DFT results

1. Zr3HfO8 (P4/mmm): GW (G0W0 from PBE) calculated energy band gap 4.8 eV
2. Bi3As3Te4Se2 (P3m1): PBE (remark: doubtful: the gap is so narrow that the bands may be crossed or inverted) calculated energy band gap 0.1 eV
3. LuGaAl2O6 (Cm): r²SCAN+rVV10 calculated energy band gap 3.9 eV
4. KLaZr2O6 (Fm-3m): PBEsol calculated energy band gap 2.4 eV
5. SnReS3Se (P3m1), at 0.5 GPa: rVV10 calculated energy band gap 0.0 eV
6. Sn5SiGe6 (P3m1), -2% biaxial strain in the (11-20) plane: PBE calculated energy band gap 0.0 eV
7. GeSc2Te4 (I-4m2): PBE0 calculated energy band gap 1.3 eV
8. MoW3Se6Te2, two-dimensional crystal, -1% uniaxial strain in its plane, at right angles to a shortest lattice vector: r2SCAN calculated energy band gap 1.5 eV